Crystal & Space group & Case & Theory & Remark & Result & lab value \\
\hline
Nb4VC2N3 & P-6m2 & - & r2SCAN & - & resistivity from phonons at 300 K (in the basal plane) 35.31 μΩ cm; resistivity from phonons at 300 K (along c) 474.6 μΩ cm; electron-phonon coupling constant λ 0.565; electrons' mean free path at 300 K 3.517 nm & - \\
SrZrPt2Zn2 & P-3m1 & - & r2SCAN & - & resistivity from phonons at 300 K (in the basal plane) 27.62 μΩ cm; resistivity from phonons at 300 K (along c) 125.3 μΩ cm; electron-phonon coupling constant λ 0.708; electrons' mean free path at 300 K 3.821 nm & - \\
L11 PtCu & R-3m & - & PBEsol & - & resistivity from phonons at 300 K (in the basal plane) 2.735 μΩ cm; resistivity from phonons at 300 K (along c) 4.844 μΩ cm; electron-phonon coupling constant λ 0.145; electrons' mean free path at 300 K 28.35 nm & - \\
SrPdAg4 & P-6m2 & - & r2SCAN & - & resistivity from phonons at 300 K (in the basal plane) 7.741 μΩ cm; resistivity from phonons at 300 K (along c) 5.612 μΩ cm; electron-phonon coupling constant λ 0.192; electrons' mean free path at 300 K 22.83 nm & - \\
Y2NiZnC & P4/mmm & - & r2SCAN & - & resistivity from phonons at 300 K (in the basal plane) 42.74 μΩ cm; resistivity from phonons at 300 K (along c) 25.61 μΩ cm; electron-phonon coupling constant λ 0.468; electrons' mean free path at 300 K 3.933 nm & - \\
HfNiSi2 & P4/nmm & - & r2SCAN & - & resistivity from phonons at 300 K (in the basal plane) 19.06 μΩ cm; resistivity from phonons at 300 K (along c) 34.96 μΩ cm; electron-phonon coupling constant λ 0.335; electrons' mean free path at 300 K 6.537 nm & - \\
Rh3Pt & I4/mmm & - & PBEsol & - & resistivity from phonons at 300 K (in the basal plane) 5.489 μΩ cm; resistivity from phonons at 300 K (along c) 6.138 μΩ cm; electron-phonon coupling constant λ 0.374; electrons' mean free path at 300 K 7.091 nm & - \\
Y2NiMg & P4/mmm & - & r2SCAN & - & resistivity from phonons at 300 K (in the basal plane) 20.47 μΩ cm; electron-phonon coupling constant λ 0.343; electrons' mean free path at 300 K 6.776 nm & - \\
MgNi2Al & P4/mmm & - & r2SCAN & - & resistivity from phonons at 300 K (in the basal plane) 6.708 μΩ cm; resistivity from phonons at 300 K (along c) 6.638 μΩ cm; electron-phonon coupling constant λ 0.226; electrons' mean free path at 300 K 16.13 nm & - \\
Hf4N2AsSb & P-6m2 & - & r2SCAN & - & resistivity from phonons at 300 K (in the basal plane) 42.05 μΩ cm; resistivity from phonons at 300 K (along c) 46.79 μΩ cm; electron-phonon coupling constant λ 0.506; electrons' mean free path at 300 K 6.199 nm & - \\
HfMoC & P31m & - & PBEsol & doubtful & resistivity from phonons at 300 K (in the basal plane) 96.73 μΩ cm; resistivity from phonons at 300 K (along c) 105.9 μΩ cm; electron-phonon coupling constant λ 0.500; electrons' mean free path at 300 K 3.061 nm & - \\
4H-gold & P63/mmc & starting from the P63/mmc structure & PBEsol & - & resistivity from phonons at 300 K (in the basal plane) 2.651 μΩ cm; resistivity from phonons at 300 K (along c) 2.962 μΩ cm; electron-phonon coupling constant λ 0.186; electrons' mean free path at 300 K 32.09 nm & Au (Fm-3m): resistivity 2.2 μΩ cm (bulk value), electron–phonon coupling constant 0.13 (femtosecond pump-probe reflectivity); Au (fcc, Fm-3m): resistivity 2.4 μΩ cm (293 K) \\
Hf4InGeN2 & P-6m2 & cell parameters taken from Hf4InSnN2 & r2SCAN & - & resistivity from phonons at 300 K (in the basal plane) 30.36 μΩ cm; resistivity from phonons at 300 K (along c) 60.40 μΩ cm; electron-phonon coupling constant λ 0.553; electrons' mean free path at 300 K 4.603 nm & - \\
TiZrSnC & P63mc & - & r2SCAN & - & resistivity from phonons at 300 K (in the basal plane) 13.12 μΩ cm; resistivity from phonons at 300 K (along c) 30.40 μΩ cm; electron-phonon coupling constant λ 0.313; electrons' mean free path at 300 K 9.134 nm & - \\
SrLa2Se3 & P-3m1 & - & r2SCAN & - & resistivity from phonons at 300 K (in the basal plane) 40.80 μΩ cm; resistivity from phonons at 300 K (along c) 180.8 μΩ cm; electron-phonon coupling constant λ 0.324; electrons' mean free path at 300 K 5.848 nm & - \\
TaRhRu2 & I-4m2 & - & r2SCAN & - & resistivity from phonons at 300 K (in the basal plane) 19.61 μΩ cm; resistivity from phonons at 300 K (along c) 20.74 μΩ cm; electrons' mean free path at 300 K 4.319 nm & - \\